{"formula": "LiAuF4", "sg": "C2/c", "case": "Li vacancy, in the growth that favours it most", "xc": "r²SCAN with HSE06 band edges", "remark": "further charges may be stable", "energy of defect formation with the Fermi level at the gap centre [eV]": 0.46}